DFT results

1. FeNi [C2, no. 5], Co_Fe (site 2 of 3), dopant: Co, 5.56%: PBEsol N(E) within ~0.4 eV of EF 1.002 states/eV per atom, spin polarization ratio near the Fermi energy -44.76 %, total spin magnetic moment of the cell 57.33 μ_B, maximum atom-resolved spin moment 2.616 μ_B